DFT results

RuPtGeSi (space group P21); PET-OMat-S (machine-learned potential); compression modulus 185 GPa
Pb2Si2Ge3C (space group Fmm2); optB88-vdW (remark: doubtful: it includes the strain energy of another functional's geometry); ΔH_f 0.4 eV per atom
ScInGaAlO6 (space group R3); DFT-PBEsol; ΔH_f -2.5 eV per atom
NaLiH4N2 (space group Fdd2); DFT-PBEsol (remark: doubtful: the cell and its end members may not have kept one structure); mixing enthalpy with respect to Fddd NaH2N and Fddd LiH2N 14.06 meV per atom
Ge3C (space group P3m1), (11-20) facet, 3.6 Å slab; PET-OMAD-S (machine-learned potential); surface energy per unit area 0.5 J/m²
Si5C3 (space group P-43m), substitutional manganese impurity at the silicon site (MnSi) (next to 4 Si), 1/20 substitution; hybrid DFT (HSE06) (remark: doubtful: the moment doesn't fit the electron count, so bands are partly filled on this k-mesh); theoretical highest occupied to lowest unoccupied eigenvalue gap 0.000 eV; total spin magnetic moment of the cell 2.251 Bohr magnetons; largest local magnetic moment (spin contribution) 2.816 Bohr magnetons
Ga3PAs2 (space group Imm2), (100) surface, 5.9 Å film; HSE06@PBE; theoretical lowest direct band-gap energy E_dir 1.392 eV
LaMn2Ge2 (space group I4/mmm), neutral lanthanum vacancy (VLa), simulation box of 25 atoms; SCAN; average DOS within approximately ±0.4 eV of the Fermi level 0.670 states/eV per atom; electron spin polarization in an energy window around E_F -15.51 %; total spin magnetic moment of the cell 34.5 Bohr magnetons; largest local magnetic moment (spin contribution) 3.529 Bohr magnetons
hcp Cd, (10-10) facet, 12.7 Å slab; PBE+D3; E_vac − E_F 3.8 eV [observed: Cd (hcp, P63/mmc): work function 4.2 eV]
TaNb2N3 (space group P-6m2), substitutional oxygen impurity at the nitrogen site (ON) (next to 6 Nb), with 8.33% oxygen; DFT (r2SCAN); average DOS within approximately ±0.4 eV of the Fermi level 0.097 states/eV per atom
MgCdZn2O4 (space group I4/mmm); DFT-PBE; G_H 67.51 GPa; modulus of elasticity (Hill average) 174.4 GPa; maximum zone-centre vibrational frequency of the computational cell 525.3 cm^-1
CsInMoWO8 (space group P3m1), neutral Cs interstitial, 36-atom cell; r²SCAN+rVV10; theoretical largest E_g near the Fermi energy 3.865 eV; theoretical highest occupied to lowest unoccupied eigenvalue gap 0.356 eV
Li2O (space group Fm-3m), (111) surface, 13.2 Å film; DFT (r2SCAN); mean nearest-neighbour (NN) spacing 1.964 Å; separation of the film's two opposite outermost atomic planes 11.74 Å; minimum atomic pair distance r_min 1.957 Å
ZrNbCN (space group P3m1), (11-20) facet, 7.8 Å slab; DFT-PBE (remark: doubtful: it includes the strain energy of another functional's geometry); surface energy per unit area 3.1 J/m²
Li3Cd (space group Fm-3m), (110) surface, 11.6 Å film; DFT-PBEsol; surface energy per unit area 0.7 J/m²
MgZn4S5 (space group R3m), (11-20) surface, 3.9 Å film; DFT-PBE; E_vac − E_CBM 3.3 eV
Pd6SiGe2 (space group P-6); RPBE; theoretical band-gap energy 0.0 eV
ZrTi4N5 (space group I4/m), neutral nitrogen vacancy (VN) (next to 5 Ti and 1 Zr), relative to the pure elements, supercell of 30 atoms; DFT (r2SCAN); formation energy 3.2 eV
WMoTe4 (space group Pmma), 2D sheet, 1 ML; vdW-DF2; valence band maximum below the vacuum level 5.1 eV
Mg3Zn3Se5O (space group R3), neutral zinc vacancy (VZn) (site 1 of 3), simulation box of 24 atoms; DFT-PBEsol; mean outward NN displacement Δr around the defect -0.147 Å; maximum host-atom displacement 0.243 Å
Hf2ZrTiO8 (space group Pmm2), substitutional nitrogen impurity at the oxygen site (NO) (site 6 of 8), with 6.25% nitrogen; DFT-PBE; unit-cell parameter a 3.961 Å; b 4.002 Å; lattice parameter c 10.42 Å; avg. dopant–NN distance (3 neighbors) 2.141 Å; volume change per atom 0.872 %
NbMoC2 (space group P-3m1), neutral niobium vacancy (VNb), simulation box of 36 atoms; r²SCAN+rVV10; average DOS within approximately ±0.4 eV of the Fermi level 0.551 states/eV per atom
TaNb2AlCN3 (space group Pmm2); MACE-MPA-0 (machine-learned potential) (remark: doubtful: the cell and its end members may not have kept one structure); mixing enthalpy with respect to Pmm2 Nb3AlCN3 and Pmm2 Ta3AlCN3 7.100 meV per atom
TaNbS2Se2, neutral antisite selenium on the sulfur sublattice (SeS) in a sheet, simulation box of 36 atoms; DFT-PBEsol; distance between the outermost atomic planes 3.429 Å; mean outward NN displacement Δr around the defect -0.008 Å; maximum host-atom displacement 0.050 Å
MgCd2ZnTe3S (space group P1); DFT-PBEsol; electron band mass 0.11 m0
TiMoFe2 (space group P4/mmm), (110) surface, 6.3 Å film; PET-OMat-S (machine-learned potential); surface energy per unit area 2.4 J/m²
GaSe, neutral Ga vacancy in a sheet, 32-atom cell; DFT (r2SCAN) (remark: doubtful); total spin magnetic moment of the cell 0.499 Bohr magnetons; largest local magnetic moment (spin contribution) 0.053 Bohr magnetons
PbCdSSe (space group P3m1); DFT-PBE; mean atomic volume 26 A^3/atom
Sb4S3Te3 (space group Cm), sheet, 1 layer; HSE06@PBE; theoretical lowest direct band-gap energy E_dir 1.190 eV
TaMoN2 (space group P-3m1); MACE-MPA-0 (machine-learned potential); ΔH_f -0.7 eV per atom
Sn2GeS2Se4 (space group Cm), sheet, 2 layers; DFT (LDA) (remark: doubtful); valence band maximum below the vacuum level 5.7 eV
VW2NbS8 (space group Pmm2), substitutional arsenic impurity at the sulfur site (As_S) (next to 2 Nb and 1 W), with 6.25% arsenic; PBE+D3(BJ) (remark: doubtful: the average over energy may be far from the value at the Fermi level itself, and can even change the other way); average DOS within approximately ±0.4 eV of the Fermi level 0.496 states/eV per atom